DFT results

[HSE] Ag2CdHfSe2Te2 [Fmm2, No. 42]: E_f = -0.61 eV atom⁻¹
[MS2] LiZrIrGe (lithium zirconium iridium germanide) [F-43m, No. 216]: E_f = -0.78 eV atom⁻¹
[r²SCAN+D4] Rb4HClBr2 [P2/m, No. 10]: E_f = -1.67 eV atom⁻¹
[GGA-PBEsol] Ca2AlC4 (calcium aluminum carbide) [I4/mmm, No. 139]: E_f = 1.34 eV atom⁻¹
[PET-OMat-S (machine-learned potential)] CaFeMnGe2 [I-4m2]: E_f = -0.34 eV atom⁻¹
[HSE] Ta2MoN3 (tantalum molybdenum nitride) [R32, No. 155]: E_f = -0.95 eV atom⁻¹
[rSCAN] Pb4Se2STe [Cmmm, No. 65] (remark: doubtful: it includes the strain energy of another functional's geometry): E_f = -0.61 eV atom⁻¹
[r²SCAN+D3(BJ)] In2B2O4SeS [Cm] (remark: doubtful: it includes the strain energy of another functional's geometry): E_f = -1.76 eV atom⁻¹